According to r2SCAN+rVV10, the reaction Zr-O + H2 → Zr-H + H-O of one molecule with one Zr-O bond in Zr2Al2O7 (amorphous) (at one 2 Å bond picked for a low product, with the attacked Zr bonded to 6 O, and the leaving O to 3 Zr at angles of 103° and 126° to the bond, at the transition state) (remark: a learned potential made the glass; other bonds change too; the attacked bond doesn't fully break) has a q_Bader(attacked Zr) of 2.59 e, a net atomic charge of the leaving O from Bader analysis of -1.28 e, an atoms-in-molecules (AIM) net charge of the molecule's attacking hydrogen of -0.46 e and a net Bader charge on the transferring H of 0.42 e.
At the ωB97X-D3(BJ) level, the homogeneous gas reaction In(CH3)3 + Br → In(CH2)(CH3)2 + HBr (abstraction by Br) shows an internuclear separation of the reacting C–H bond in the first reactant of 1.10 Å, a Mayer bond order (MBO) of the reactive C–H bond in the first reactant of 0.95, an atomic charge of In in the first reactant from Hirshfeld population analysis of 0.60 e and a Hirshfeld charge of the reaction-site C atom in the first reactant of -0.31 e.
At the r2SCAN+rVV10 level, a loss peak (mostly the Si-H stretch of SiH bonded to three Si) in the infrared difference spectrum (after less before, reacting groups only, field normal to the surface, 20 cm-1 line width) of the step N-H* + Hf(NEtMe)4 → N-Hf(NEtMe)3* + HNEtMe on NH2/H-terminated Si(100)-(2×1) (one of each per dimer, all NH2 on the same side of the dimer row) (simulation cell of 1.2 nm²) (remark: not checked against measurements; the product may have lower forms) shows a per-cell reduction in infrared intensity I_IR, from peak height as a single-line equivalent of 22 km/mol.
According to G0W0@ωB97X-D3(BJ)//ωB97X-D3(BJ), gaseous Nb(NtBu)(NEt2)2 (name: (tert-butylimido)bis(diethylamido)niobium) (remark: not checked against measurements) has an E_B of occupied level 31 (numbered from the HOMO, degenerate levels grouped) of 27.1 eV and an E_B of occupied level 32 (numbered from the HOMO, degenerate levels grouped) of 38.7 eV.
At the r2SCAN+rVV10//rev-vdW-DF2 level, Al(N(CH3)2) adsorbed on Al/Rh-terminated RhAl(110) precovered with 11.9 Al per nm² (A = 1.01 nm²) (remark: the same calculation in rev-vdW-DF2 missed its lab check on clean surfaces) shows an energy of formation from Al(s), CH4(g), NH3(g) and H2(g) of 0.80 eV and a change in adsorption energy relative to the clean surface (positive = weaker binding) of 0.73 eV.
According to DFT-r2SCAN, InGaZnO4:Si (R3m) at a doping concentration of 4.9×10²⁰ cm⁻³ (4% of Zn replaced) (Ga and Zn ordered into separate layers, periodic C_1h impurity centers in the neutral charge state, lattice vectors from r2SCAN before doping, SOC off) (remark: not checked against measurements) has an rms electron–defect scattering matrix element of the dopant multiplied by supercell volume Ω, for q = 0.50 Å⁻¹ at 0.80 eV from the conduction band edge of 49 eV Å³.
According to DFT-r2SCAN, a nearest-neighbor La(Hf)–Ta(Hf) pair in HfZrO4 (Pc) (polar orthorhombic phase, Hf and Zr in alternate (001) planes, charge -2, atom: Ta with 7 O at 1.99 to 2.46 Å, part of the defect) (remark: the ground state's spin is unsure) has a QTAIM atomic charge of Ta in the ground state of 2.33 e.
At the r2SCAN + Kubo-Greenwood on PBEsol geometries level, randomly placed Zn atoms on Al sites in Al3Sc (Pm-3m) (5.8 per 100 lattice sites, or 8% of the Al sites, atoms at rest, averaged over directions) shows a residual resistivity ρ_0 of 6.3 micro-ohm cm and a residual electrical resistivity normalized by defect concentration of 1.1 μΩ cm per % of sites.